{"compound": "methylated amorphous SiO2 (a model of SiOCH), with 2.8 Si-CH3 and 1.4 OH per nm², carrying the product of O-H* + Ru(dmpd)2 → O-Ru(dmpd)* + Hdmpd", "system": "reaction Ru(dmpd)* + H2 → RuH(dmpd)* + H* (with that H on an atom that held the fragment), 1.45 nm² cell, gas at 10 Pa", "method": "transition-state theory on ωB97M-V//r2SCAN+rVV10", "remark": "not checked against measurements; one patch of a glass that a learned potential made; the precursor's own reaction is doubtful; the slab may have a lower form", "log10 k_fwd (k_fwd in s⁻¹, adsorbed reactant) at 250 °C": 3.0}